DFT results

| compound | space group | case | functional | remark | isotropic ¹³C hyperfine coupling a [MHz] | axial ¹³C hyperfine coupling b (A∥ = a + 2b) [MHz] | net spin on the atom (in its Voronoi cell) [electrons] |
|---|---|---|---|---|---|---|---|
| carbon | Fd-3m, no. 227 | As–vacancy pair, charge 0, spin 1/2, about C2h symmetry, nucleus: C with 3 C at 1.51 to 1.54 Å and 1 As at 2.01 Å, with the most spin, mean of 4 alike | DD-PBE0 on HSE06 geometries | - | 54.4 | 18.8 | 0.160 |
| 4H-silicon carbide | - | Fe substitutional on Si, 4H polytype, charge -2, spin 2, on the hexagonal site of Si, about Cs symmetry, nucleus: C with 3 Si at 1.81 to 1.82 Å and 1 Fe at 2.05 Å, 2.05 Å from the atom with the most spin | PBEsol on HSE06 geometries | sensitive to the k-mesh | -0.36 | 1.81 | 0.087 |